Calculated properties

crystal & symmetry & system & method & remark & result & expt. \\
\hline
chalcopyrite AgInSe2 & - & - & SCAN & - & calculated E_gap 0.3 eV & band gap = 1.18 eV \\
Sr-Ni-In compound SrNi4In2 & I4/mcm & - & r2SCAN & - & heat of formation -0.2 eV atom⁻¹ & - \\
Co-Pt-Pd compound Co5Pt2Pd & I4/mmm & gallium dopant on a cobalt site (Ga_Co) (next to 8 Co and 4 Pt), 1 in every 20 substituted & r2SCAN & - & mean density of states in a window of roughly ±0.4 eV centred on E_F 0.848 states/eV per atom; spin polarization around the Fermi energy -68.65 %; cell spin magnetic moment 42.06 μ_B; largest local spin magnetic moment μ_spin 2.140 μ_B & - \\
ordered TaW0.2Mo0.8 & P4/mmm & - & r²SCAN+D3(BJ) & - & volume per atom 16 A^3/atom & - \\
In5As3S3 & Pm & - & r2SCAN & - & calculated largest energy gap near the Fermi level 0.660 eV; calculated E_LUMO − E_HOMO 0.660 eV & - \\
Y4CoGa3 & Pmm2 & neutral Co-on-Ga antisite (site 2 of 3), 32-atom cell, from the pure elements & PBEsol & - & ΔE_f 1.3 eV & - \\
YZnPS & R-3m & two-dimensional (2D) nanosheet, 1-layer-thick film & r²SCAN+D3(BJ)-ATM & - & calculated lowest direct bandgap 1.490 eV & - \\
ordered In0.8Al0.2P0.2As0.8 & I-4m2 & (100) slab, film thickness 6.3 Å & HSE06 & - & electron affinity χ 4.5 eV & - \\
Ta2WCu & P4/mmm & (110) surface, 11.5 Å film & PBEsol & doubtful & mean density of states in a window of roughly ±0.2 eV centred on E_F 0.801 states/eV per atom & - \\
Mn-Zn-Ga compound Mn2Zn5Ga & Pbam & neutral missing zinc atom (v_Zn) (site 3 of 3), 32 atoms per supercell, pure elements as reference & LDA & doubtful: it includes the strain energy of another functional's geometry & ΔE_f 2.2 eV & - \\
ZnV2O4 & Fd-3m & Pt substituting for V, 1 in 8 & HSEsol & not the ground state & mean density of states in a window of roughly ±0.4 eV centred on E_F 0.000 states/eV per atom; cell spin magnetic moment 13 μ_B; largest local spin magnetic moment μ_spin 1.646 μ_B & - \\
Mg2SiO4 & I-42d & neutral interstitial silicon (Si_i), 56 atoms per supercell, pure elements as reference & r2SCAN & - & ΔE_f 6.1 eV & - \\